With DFT-r2SCAN, we obtain for the vacancy-lutetium pair (VO–LuHf) in monoclinic hafnium oxide (charge state +1, at the O site coordinated by 3 Hf at 2.04–2.14 Å) (remark: such values missed their lab check) an O 1s initial-state CLS (binding-energy scale, perfect-crystal reference) of one atom at a distance of 2.1 Å from the defect centre of 0.26 eV, an O 1s initial-state CLS (binding-energy scale, perfect-crystal reference) of one atom at a distance of 2.2 Å from the defect centre of -0.12 eV, a mean initial-state O 1s binding energy shift of 2 atoms at 2.4 Å from the defect centre, relative to the pristine crystal of 0.01 eV, an O 1s initial-state CLS (binding-energy scale, perfect-crystal reference) of one atom at a distance of 2.8 Å from the defect centre of 0.51 eV, an O 1s binding-energy shift from the defect-free crystal in the initial-state approximation (average of 2 atoms 3.1 Å from the defect center, 3rd highest shift of 3 distinct groups at that distance) of 0.06 eV and an initial-state ΔEB(O 1s) w.r.t. perfect crystal (one atom at r = 3.1 Å from defect center, 2nd highest value of 3 site types at this r) of 0.25 eV.
With DFT-r2SCAN, we obtain for F on O's site next to Y on Al's site in α-Al2O3 (space group R-3c) (charge -1) (remark: such values missed their lab check) an O 1s initial-state CLS (binding-energy scale, perfect-crystal reference) of one atom at a distance of 2.3 Å from the defect centre of -0.94 eV, an O 1s initial-state CLS (binding-energy scale, perfect-crystal reference) of one atom at a distance of 2.5 Å from the defect centre of -0.60 eV, an O 1s initial-state CLS (binding-energy scale, perfect-crystal reference) of one atom at a distance of 2.6 Å from the defect centre of -0.67 eV, an O 1s initial-state CLS (binding-energy scale, perfect-crystal reference) of one atom at a distance of 2.7 Å from the defect centre of -0.78 eV, an O 1s initial-state CLS (binding-energy scale, perfect-crystal reference) of one atom at a distance of 2.8 Å from the defect centre of -0.59 eV and an O 1s BE shift vs. the defect-free crystal in the initial-state approximation (single atom 3.1 Å from the defect centre, 3rd highest in value of 3 environments at this distance) of -0.70 eV.